Within DFT (r2SCAN), tetragonal CuEuGa₃ [I4mm, no. 107] is found to have a volumetric mass density of 7.53 g/cc, a formation energy with respect to competing phases of -22 meV atom⁻¹, a cohesive energy (E_coh) of 3.41 eV per atom and a total density of states (TDOS) at EF of 0.52 per eV per atom. Within DFT (r2SCAN), orthorhombic Ni₂PbY₅ [Pmmn, no. 59] is found to have a volumetric mass density of 6.20 g/cc, a formation energy with respect to competing phases of 81 meV atom⁻¹, a cohesive energy (E_coh) of 4.46 eV per atom and a total density of states (TDOS) at EF of 0.92 per eV per atom. Gd2TeS2 [Immm] was studied in r²SCAN+rVV10, where its volumetric mass density equals 5.45 g/cc, its formation energy with respect to competing phases equals 32 meV atom⁻¹ and its cohesive energy (E_coh) equals 5.56 eV per atom. Within DFT (r2SCAN), tetragonal LiNaO₄W [P4₁22, no. 91] is found to have a volumetric mass density of 5.45 g/cc, a formation energy with respect to competing phases of 22 meV atom⁻¹ and a cohesive energy (E_coh) of 5.50 eV per atom. tetragonal AuRhZn₂ [I4/mmm, no. 139] was studied in DFT (r2SCAN), where its volumetric mass density equals 12.53 g/cc, its formation energy with respect to competing phases equals 57 meV atom⁻¹, its cohesive energy (E_coh) equals 3.30 eV per atom and its total density of states (TDOS) at EF equals 0.35 per eV per atom. Y2O2(SeO3) [Cmc21] was studied in r²SCAN+rVV10, where its volumetric mass density equals 4.78 g/cc, its formation energy with respect to competing phases equals 16 meV atom⁻¹ and its cohesive energy (E_coh) equals 6.04 eV per atom. trigonal AlB₄Mo [P3̄m1, no. 164] was studied in DFT (r2SCAN), where its volumetric mass density equals 5.04 g/cc, its formation energy with respect to competing phases equals 102 meV atom⁻¹, its cohesive energy (E_coh) equals 5.82 eV per atom and its total density of states (TDOS) at EF equals 0.29 per eV per atom. tetragonal PaPd₃Se₄ [P4₂/mmc, no. 131] was studied in r²SCAN+rVV10, where its volumetric mass density equals 8.54 g/cc, its formation energy with respect to competing phases equals 41 meV atom⁻¹, its cohesive energy (E_coh) equals 4.66 eV per atom and its total density of states (TDOS) at EF equals 0.45 per eV per atom. Within DFT (r2SCAN), orthorhombic GaGeLaO₅ [Pbam, no. 55] is found to have a volumetric mass density of 6.27 g/cc, a formation energy with respect to competing phases of 13 meV atom⁻¹ and a cohesive energy (E_coh) of 5.68 eV per atom. Within r²SCAN+rVV10, Li4Lu5Po6Te4 [P-3m1] is found to have a volumetric mass density of 7.91 g/cc, a formation energy with respect to competing phases of 42 meV atom⁻¹, a cohesive energy (E_coh) of 4.07 eV per atom and a total density of states (TDOS) at EF of 0.18 per eV per atom. Within r²SCAN+rVV10, Hf9Pb4C6 [P-3m1] is found to have a volumetric mass density of 12.98 g/cc, a formation energy with respect to competing phases of 25 meV atom⁻¹, a cohesive energy (E_coh) of 7.09 eV per atom and a total density of states (TDOS) at EF of 0.34 per eV per atom. Within DFT (r2SCAN), tetragonal COSc₂ [I4₁/amd, no. 141] is found to have a volumetric mass density of 4.12 g/cc, a formation energy with respect to competing phases of -165 meV atom⁻¹, a cohesive energy (E_coh) of 6.77 eV per atom and a total density of states (TDOS) at EF of 0.03 per eV per atom. Within r²SCAN+rVV10, orthorhombic PtZr [Pmma, no. 51] is found to have a volumetric mass density of 13.21 g/cc, a formation energy with respect to competing phases of 146 meV atom⁻¹, a cohesive energy (E_coh) of 7.09 eV per atom and a total density of states (TDOS) at EF of 0.71 per eV per atom. SnP2O7 [P63/m] was studied in DFT (r2SCAN), where its volumetric mass density equals 3.51 g/cc, its formation energy with respect to competing phases equals -91 meV atom⁻¹ and its cohesive energy (E_coh) equals 5.22 eV per atom. orthorhombic GaNd₂Ni₂ [Immm, no. 71] was studied in DFT (r2SCAN), where its volumetric mass density equals 8.05 g/cc, its formation energy with respect to competing phases equals 1 meV atom⁻¹ and its total density of states (TDOS) at EF equals 0.70 per eV per atom. tetragonal CTiV₂ [I4/mmm, no. 139] was studied in r²SCAN+rVV10, where its volumetric mass density equals 5.69 g/cc, its cohesive energy (E_coh) equals 6.12 eV per atom and its total density of states (TDOS) at EF equals 0.82 per eV per atom. Within r²SCAN+rVV10, tetragonal Br₂Cl₂OTl₂ [I4/mmm, no. 139] is found to have a volumetric mass density of 5.65 g/cc and a cohesive energy (E_coh) of 2.44 eV per atom. Within r²SCAN+rVV10, tetragonal HfI₂Lu₂O₄ [I4/mmm, no. 139] is found to have a volumetric mass density of 8.54 g/cc, a formation energy with respect to competing phases of 68 meV atom⁻¹ and a cohesive energy (E_coh) of 6.52 eV per atom. TiRu2Si2 [I4/mmm] was studied in DFT (r2SCAN), where its volumetric mass density equals 7.38 g/cc, its formation energy with respect to competing phases equals 244 meV atom⁻¹, its cohesive energy (E_coh) equals 5.91 eV per atom and its total density of states (TDOS) at EF equals 0.44 per eV per atom. Within r²SCAN+rVV10, orthorhombic Br₃SrTl [Cmcm, no. 63] is found to have a volumetric mass density of 5.10 g/cc, a formation energy with respect to competing phases of 31 meV atom⁻¹ and a cohesive energy (E_coh) of 3.57 eV per atom. Within DFT (r2SCAN), tetragonal BaBe₄Si₃ [P4/mmm, no. 123] is found to have a volumetric mass density of 3.20 g/cc, a formation energy with respect to competing phases of 233 meV atom⁻¹, a cohesive energy (E_coh) of 3.84 eV per atom and a total density of states (TDOS) at EF of 0.33 per eV per atom. cubic BeRu₂Si [Fm3̄m, no. 225] was studied in DFT (r2SCAN), where its volumetric mass density equals 8.63 g/cc, its formation energy with respect to competing phases equals -17 meV atom⁻¹, its cohesive energy (E_coh) equals 5.83 eV per atom and its total density of states (TDOS) at EF equals 0.63 per eV per atom. orthorhombic La₂PbRh₂ [Cmmm, no. 65] was studied in DFT (r2SCAN), where its volumetric mass density equals 9.29 g/cc, its formation energy with respect to competing phases equals 0 meV atom⁻¹, its cohesive energy (E_coh) equals 5.09 eV per atom and its total density of states (TDOS) at EF equals 0.61 per eV per atom. PdPtSi [Pnma] was studied in DFT (r2SCAN), where its volumetric mass density equals 12.57 g/cc, its cohesive energy (E_coh) equals 5.56 eV per atom and its total density of states (TDOS) at EF equals 0.178 per eV per atom.